DFT results

Task: estimate the DFT-r2SCAN result for Lu₃TaO₇(021) surface (C222₁, #20).
Answer: surface energy 1.27 J m⁻²

Q: What does r²SCAN+rVV10 give for Zr₃CuO(130) surface (Cmcm, #63)?
A: The surface energy is 1.90 J m⁻².

Task: estimate the DFT-r2SCAN result for Zr₂Ge(101) surface (I4/mcm, #140).
Answer: surface energy 1.96 J m⁻²

Q: What does DFT-PBEsol give for cubic Laves phase NdIr₂(210) surface?
A: The surface energy is 2.17 J m⁻².